Computed values

We ran DFT (r2SCAN) on trigonal TiNb3C2N2 [P3m1] and found that its electronic DOS in a window of about ±0.4 eV centered on the Fermi energy is 0.473 states/eV per atom.
We ran PW91 on cubic LiAg7 [Fm-3m] and found that its electronic DOS in a window of about ±0.4 eV centered on the Fermi energy is 0.300 states/eV per atom.
We ran DFT (r2SCAN) on orthorhombic VTaS4 [Cmmm] and found that its electronic DOS in a window of about ±0.4 eV centered on the Fermi energy is 0.442 states/eV per atom, its DOS spin polarization near EF is 55.70 % and its max. atomic spin moment ms is 1.440 μB.
We ran DFT (PBEsol) on a neutral Zr vacancy in HfZrTi2N4 [C2/m] (32-atom cell) and found that its electronic DOS in a window of about ±0.4 eV centered on the Fermi energy is 0.322 states/eV per atom.
We ran DFT (PBEsol) on trigonal Al2Ni [P-3m1] and found that its electronic DOS in a window of about ±0.4 eV centered on the Fermi energy is 0.436 states/eV per atom.
We ran DFT (LDA) on hexagonal ThAu2 [P6/mmm] and found that its electronic DOS in a window of about ±0.4 eV centered on the Fermi energy is 0.687 states/eV per atom.
We ran r2SCAN+D3(BJ) on monoclinic BiTaS4 [Cm] (remark: doubtful) and found that its electronic DOS in a window of about ±0.4 eV centered on the Fermi energy is 0.165 states/eV per atom.
We ran DFT (PBE) on Rb substituting for K in KMnP [P4/nmm] (under -1.5% of biaxial strain in the (001) plane, 25% Rb) (remark: not the ground state) and found that its electronic DOS in a window of about ±0.4 eV centered on the Fermi energy is 0.701 states/eV per atom, its DOS spin polarization near EF is -35.61 %, its total spin magnetic moment of the cell is 6.355 μB and its max. atomic spin moment ms is 1.701 μB.
When hexagonal MnFeSb [P-62m] is calculated with DFT (r2SCAN), the electronic DOS in a window of about ±0.4 eV centered on the Fermi energy is 0.708 states/eV per atom, the DOS spin polarization near EF is -31.07 % and the max. atomic spin moment ms is 3.683 μB.
When S substituting for N (S_N) (site 1 of 8) in trigonal WMoN2 [P3m1] (12.5% S) is calculated with MS2, the electronic DOS in a window of about ±0.4 eV centered on the Fermi energy is 0.459 states/eV per atom.
We ran DFT (PBEsol) on Ag substituting for Cu (site 1 of 2) in epsilon-Cu3Sn [Pmmn] (8.33% Ag) and found that its electronic DOS in a window of about ±0.4 eV centered on the Fermi energy is 0.255 states/eV per atom.
When Si substituting for Ge (Si_Ge) in monoclinic SnGe [C2/m] (under +4.5% of biaxial strain in the (010) plane, 5.56% Si) is calculated with DFT (PBE) (remark: doubtful: it relaxed to a cell whose proportions differ from the given one's by over 8%), the electronic DOS in a window of about ±0.4 eV centered on the Fermi energy is 0.466 states/eV per atom.
When monoclinic VW4Ge3Si7 [Cm] is calculated with DFT (PBE), the electronic DOS in a window of about ±0.4 eV centered on the Fermi energy is 0.242 states/eV per atom.
When Ag substituting for Cu (Ag_Cu) (site 1 of 3) in orthorhombic RhCuAl2 [Pmm2] (1 in 6) is calculated with DFT (r2SCAN), the electronic DOS in a window of about ±0.4 eV centered on the Fermi energy is 0.303 states/eV per atom.
When cubic Ag [Fm-3m] is calculated with DFT (LDA) (remark: doubtful), the electronic DOS in a window of about ±0.4 eV centered on the Fermi energy is 0.261 states/eV per atom.
We ran DFT (r2SCAN) on W substituting for Ta (W_Ta) in hexagonal TaPbSe2 [P-6m2] (25% W) and found that its electronic DOS in a window of about ±0.4 eV centered on the Fermi energy is 0.225 states/eV per atom.
When a neutral N vacancy (V_N) in rhombohedral Zr2CN [R-3m] (28-atom cell) is calculated with DFT (PBEsol), the electronic DOS in a window of about ±0.4 eV centered on the Fermi energy is 0.244 states/eV per atom.
When a neutral Mo-on-W antisite (site 1 of 3) in W3MoGeSi7 [Cm] (36-atom cell) is calculated with r2SCAN+rVV10, the electronic DOS in a window of about ±0.4 eV centered on the Fermi energy is 0.106 states/eV per atom.
When a neutral N vacancy (V_N) (site 3 of 4) in monoclinic Ti7NbN8 [C2/m] (32-atom cell) is calculated with DFT (PBEsol), the electronic DOS in a window of about ±0.4 eV centered on the Fermi energy is 0.416 states/eV per atom.
When O substituting for N (O_N) (next to 1 Hf and 5 Ti) in tetragonal Hf2Ti3N5 [I4/mmm] (10% O) is calculated with DFT (PBEsol), the electronic DOS in a window of about ±0.4 eV centered on the Fermi energy is 0.395 states/eV per atom.
We ran DFT (PBEsol) on tetragonal Re2B [I4/mcm] and found that its electronic DOS in a window of about ±0.4 eV centered on the Fermi energy is 0.465 states/eV per atom.
We ran DFT (PBEsol) on a neutral Ge vacancy (3-fold site) in Ge3C2S2 [P3] (28-atom cell) (remark: doubtful: the cells may differ in a second way, such as a distortion that only some of them made, so their differences needn't come from the stated change) and found that its electronic DOS in a window of about ±0.4 eV centered on the Fermi energy is 0.022 states/eV per atom.
When La substituting for Y (La_Y) in FeB-type YNi (1 in 16) is calculated with DFT (PBEsol), the electronic DOS in a window of about ±0.4 eV centered on the Fermi energy is 0.742 states/eV per atom.
When a neutral Cr vacancy (V_Cr) in monoclinic WCrSi4 [C2/m] (36-atom cell) is calculated with DFT (PBEsol) (remark: doubtful: the average over energy may be far from the value at the Fermi level itself, and can even change the other way), the electronic DOS in a window of about ±0.4 eV centered on the Fermi energy is 0.170 states/eV per atom.
When Mo substituting for Ti (Mo_Ti) in trigonal HfTi2N3 [P-3m1] (12.5% Mo) is calculated with DFT (r2SCAN), the electronic DOS in a window of about ±0.4 eV centered on the Fermi energy is 0.368 states/eV per atom.
We ran DFT (PBEsol) on Ag substituting for Mn (Ag_Mn) (next to 4 Fe and 4 Mn) in tetragonal Mn3Fe3Co2 [P-4m2] (1 in 12) (remark: doubtful) and found that its electronic DOS in a window of about ±0.4 eV centered on the Fermi energy is 1.043 states/eV per atom, its DOS spin polarization near EF is 9.14 %, its total spin magnetic moment of the cell is 57.99 μB and its max. atomic spin moment ms is 2.534 μB.
We ran PBE+D4 on In substituting for Al (In_Al) (site 1 of 4) in monoclinic CuAl7 [C2/m] (1 in 21) (remark: doubtful: the cell isn't fully relaxed) and found that its electronic DOS in a window of about ±0.4 eV centered on the Fermi energy is 0.365 states/eV per atom.
When YScB4 [Immm] is calculated with revPBE, the electronic DOS in a window of about ±0.4 eV centered on the Fermi energy is 0.312 states/eV per atom.
When As substituting for Si (As_Si) (next to 4 Co) in trigonal Co2NiSi6 [P-3m1] (16.7% As) is calculated with AM05, the electronic DOS in a window of about ±0.4 eV centered on the Fermi energy is 0.215 states/eV per atom.
When Ga substituting for Zn (Ga_Zn) (next to 2 Ge, 4 Ti and 6 Zn) in monoclinic Zn3Ti2Ge3 [C2/m] (16.7% Ga) is calculated with DFT (PBEsol), the electronic DOS in a window of about ±0.4 eV centered on the Fermi energy is 0.375 states/eV per atom.
We ran TPSS on Bi substituting for Sn (Bi_Sn) in NaCl-type SnSb (1 in 16) and found that its electronic DOS in a window of about ±0.4 eV centered on the Fermi energy is 0.486 states/eV per atom.
When orthorhombic HfW2VO8 [Pmm2] is calculated with DFT (PBEsol) (remark: doubtful), the electronic DOS in a window of about ±0.4 eV centered on the Fermi energy is 0.535 states/eV per atom.